Simulation summary

| compound | symmetry | method | result |
|---|---|---|---|
| La2Ni9Al | Cmmm, No. 65 | r2SCAN | nearest-neighbour Ni–Ni distance 2.45 Å; Ni–Al nearest-neighbor distance 2.47 Å; La–Ni nearest-neighbor distance 2.83 Å |
| C8H18Cu2I2N2 | P21/c | r²SCAN+rVV10 | H–C nearest-neighbor distance 1.09 Å; N–C nearest-neighbor distance 1.48 Å; N–Cu nearest-neighbor distance 2.03 Å; Cu–I nearest-neighbor distance 2.54 Å |